- Mg2FeIr2 (C2/m): r²SCAN ΔE_f -0.2 eV atom⁻¹